Calculated properties

## NaLiCdTe2 (P3m1)
r2SCAN+rVV10 results
calculated band-gap energy: 1.5 eV

## La2Ga3AlN6 (P1)
hybrid DFT (HSE06) results
calculated band-gap energy: 2.7 eV

## Pt6AsS11 (P2/m)
hybrid DFT (HSE06) results
calculated band-gap energy: 0.1 eV

## Mg7Ge2Bi2 (Fd-3m)
hybrid DFT (HSE06) results
calculated band-gap energy: 0.5 eV

## 10H-carborundum (P3m1)
TASK results
calculated band-gap energy: 2.7 eV
measured: SiC (4H, P63mc): band gap = 3.23 eV (300 K)

## Cd2SnGeO6 (R3)
hybrid DFT (HSE06) results
calculated band-gap energy: 3.0 eV

## CoMn2N3 (Imm2)
DFT (r2SCAN) results
calculated band-gap energy: 0.0 eV

## Cd2ZnBe7Te10 (P1)
r2SCAN+rVV10 results
calculated band-gap energy: 2.4 eV

## orthorhombic strontium tin oxide (Pnma)
hybrid DFT (HSE06) results
calculated band-gap energy: 3.6 eV
measured: band gap = 4.0 eV (approximate value)

## BaAcScZrO6 (P1)
DFT (r2SCAN) results
calculated band-gap energy: 4.4 eV

## Cs2In2O3 (P213)
DD-r2SCANH with spin-orbit coupling results
calculated band-gap energy: 4.5 eV

## bismuth arsenide (Pnma)
DFT (r2SCAN) results
remark: without spin-orbit coupling
calculated band-gap energy: 0.1 eV

## AgZn2Al (Pmm2)
DFT (r2SCAN) results
calculated band-gap energy: 0.0 eV

## La3GaO6 (Cmc21)
hybrid DFT (HSE06) results
calculated band-gap energy: 5.5 eV

## Na3Nb3MoTe8 (P63/mmc)
hybrid DFT (HSE06) results
calculated band-gap energy: 1.1 eV

## InGe2S (P-3m1)
r2SCAN+rVV10 results
calculated band-gap energy: 0.5 eV

## Na2CaMg3Al2S8 (P1)
DD-r2SCANH results
calculated band-gap energy: 5.7 eV

## Mg8TiSn7N16 (Pmc21)
hybrid DFT (HSE06) results
calculated band-gap energy: 2.4 eV

## La6Ir3O (Cmc21)
DFT (r2SCAN) results
calculated band-gap energy: 0.0 eV

## TiAuIn (F-43m)
DFT (r2SCAN) results
calculated band-gap energy: 0.5 eV

## Ag3Au2In (R32)
DFT (r2SCAN) results
calculated band-gap energy: 0.0 eV

## AlSiP (Pmn21)
DD-r2SCANH results
calculated band-gap energy: 1.7 eV

## LiNb(BO3)2 (R-3)
r2SCANh results
calculated band-gap energy: 4.7 eV

## ZnGa2SnN4 (I-4)
hybrid DFT (HSE06) results
calculated band-gap energy: 2.0 eV